Calculated properties

| Formula | Space group | Case | Theory | Remark | Isotropic ²⁹Si hyperfine coupling a [MHz] | Axial ²⁹Si hyperfine coupling b (A∥ = a + 2b) [MHz] |
|---|---|---|---|---|---|---|
| c-Si | - | vanadium in an interstitial position, charge 0, spin 5/2, about Td symmetry, nucleus: Si with 4 Si at 2.35 to 2.40 Å and 1 V at 2.72 Å, 2.72 Å from the atom with the most spin, mean of 6 alike | DD-PBE0 on HSE06 geometries | the ground state is unsure; rough, as it's sensitive to the k-mesh; the isotropic part lacks core polarization | 4.50 | -1.63 |
| 4H-SiC | P6₃mc | titanium–vacancy complex (Ti_Si–V_C), 4H polytype, charge +1, spin 1/2, on the hexagonal site of C and the quasi-cubic site of Si, about Cs symmetry, nucleus: Si with 3 C at 1.86 to 1.87 Å, 2.82 Å from the atom with the most spin | PBEsol on HSE06 geometries | the isotropic part lacks core polarization | -82.8 | -20.3 |
| quartz (SiO₂) | P3₂21 | zirconium–hydrogen complex (Zr_Si–Hᵢ), charge 0, spin 1/2, about C1 symmetry, nucleus: Si with 4 O at 1.61 to 1.67 Å, 3.14 Å from the atom with the most spin | r2SCAN on HSE06 geometries | this charge is never the stable one; the isotropic part lacks core polarization | -19.1 | -4.83 |
| beta-Si3N4 | P63/m | Al on Si's site next to interstitial O, charge +1, spin 1, about C1 symmetry, nucleus: Si with 4 N at 1.71 to 1.78 Å, 1.78 Å from the atom with the most spin | DD-PBE0 on HSE06 geometries | the isotropic part lacks core polarization | 11.8 | -0.19 |